{"compound": "Ba₃MnSbF₅", "space_group": "P4/nmm", "method": "r2SCAN+U", "maximum local magnetic moment [μ_B]": 4.40, "μ_0M_s [T]": 0.00, "FM stabilisation energy against the most favourable competing order [meV per magnetic atom]": -227}
{"compound": "CaNi4P2", "space_group": "P42/mnm", "method": "r²SCAN", "ρ [g/cm^3]": 6.28, "ΔE vs. competing phases [meV/atom]": 17, "E_coh [eV/atom]": 4.64, "density of states at the Fermi energy [per eV per atom]": 0.62}
{"compound": "Mn₂Fe₆O₁₁", "space_group": "P1", "method": "r2SCAN+U", "maximum local magnetic moment [μ_B]": 3.91, "μ_0M_s [T]": 0.00, "FM stabilisation energy against the most favourable competing order [meV per magnetic atom]": -192}
{"compound": "Cr₄Ge₃F₂₄", "space_group": "R3̄", "method": "r2SCAN+U+rVV10", "maximum local magnetic moment [μ_B]": 2.40, "μ_0M_s [T]": 0.20, "FM stabilisation energy against the most favourable competing order [meV per magnetic atom]": -3}
{"compound": "GdW₂N₄", "space_group": "Pmm2", "method": "r²SCAN", "E_f [eV/atom]": -1.04}
{"compound": "MgRh₂H₅", "space_group": "I4mm", "method": "r²SCAN", "magnetization M [Bohr magnetons per atom]": 0.00}
{"compound": "RbAu (rubidium auride)", "space_group": "P6₃/mmc", "method": "GGA-PBE", "calculated minimum vertical gap between the valence and conduction bands [eV]": 2.40}
{"compound": "LaAuAl₂Ge", "space_group": "I4mm", "method": "GGA-PBE", "ρ [g/cm^3]": 7.35, "ΔE vs. competing phases [meV/atom]": -31, "E_coh [eV/atom]": 4.26, "density of states at the Fermi energy [per eV per atom]": 0.44}
{"compound": "TbCoBeSi", "space_group": "Cmcm", "method": "GGA-PBE", "remark": "4f levels left out", "calculated energy band gap [eV]": 0.00}
{"compound": "Ba₂CaBr₆", "space_group": "I4/m", "method": "r2SCAN+rVV10", "volume [Å^3/atom]": 32.9}
{"compound": "Ba₃Sr₃Ta₂O₁₁", "space_group": "P1", "method": "HSE06", "volume [Å^3/atom]": 16.9}
{"compound": "MgMnP₂S₆", "space_group": "C2", "method": "r2SCAN+rVV10", "volume [Å^3/atom]": 20.6}